When Sn-doped BAs (F-43m, 5.7×10²⁰ cm⁻³, 1.56% of B sites substituted) (periodic neutral impurities, r2SCAN lattice of the undoped host, spin-orbit coupling neglected) is calculated with r2SCAN (remark: not checked against measurements), the number of conduction-band electrons per donor is 1.
We ran TASK on r²SCAN geometries on rhombohedral (R3m) InGaZnO4 in which 6.25% of the Ga is replaced by W ([W] = 7.7×10²⁰ cm⁻³) (Ga/Zn layer-ordered crystal, charge-neutral dopants repeated periodically, cell at the pristine-host r2SCAN lattice, dopant site 3m, spin-orbit omitted) (remark: not checked against measurements; another form is close in energy, and other methods may prefer it; one dopant per cell can't show mixed charge states) and found that its number of conduction-band electrons per donor is 1.
We ran r2SCAN on BP (F-43m) with Si on 3.12% of the B sites (1.3×10²¹ cm⁻³) (periodic array of neutral dopants, at the undoped r2SCAN lattice, no spin-orbit coupling) (remark: not checked against measurements) and found that its number of conduction-band electrons per donor is 1.
We ran r2SCAN on ZnO (P63mc) with Lu on 1.39% of the Zn sites (5.9×10²⁰ cm⁻³) (periodic array of neutral dopants, at the undoped r2SCAN lattice, no spin-orbit coupling) (remark: not checked against measurements) and found that its number of conduction-band electrons per donor is 1.